## Ga5La3SiO14 (space group No. 143)
r2SCANh results
atomic volume: 12.7 A^3/atom